{"compound": "Si0.5Ge0.5(100)-(2×1), with one Cl on each dimer atom", "system": "one impact of a neutral 25 eV Ar atom, incident along the normal, aimed at a point 0.1 Å from the highest Si atom, on a line that passes 0.64 Å from Cl 1.9 Å above the top and 0.10 Å from Si at the top, slab at 0 K", "method": "r2SCAN molecular dynamics", "remark": "not checked against measurements; one trajectory, not a mean", "rotational and vibrational kinetic energy of the GeCl2 ejected from the front (as it comes clear) [eV]": 0.83}